DFT results

With PBEsol ΔSCF on r2SCAN+rVV10 geometries, we obtain for a surface O atom (bonded to H and Si, and to Hf of the adsorbate; donating an H bond to O; 1.2 Å below the adsorbate-free surface's top heavy atom; one of 2 alike) beside intact adsorbed HfBr4 on SiO2 (amorphous, 4.1 surface OH per nm²) (coverage 0.69 per nm²) (remark: its lab check passed, but had no case like this; one small patch, and a learned potential made the glass; the surface is metastable, as it has a lower form) an O 1s BE (vs. E_vac of the adsorbate-free surface, one-point calibration to experiment) of 538.97 eV and an oxygen 1s core-electron binding energy shift (ΔCEBE) from the same level in the substrate of 0.81 eV.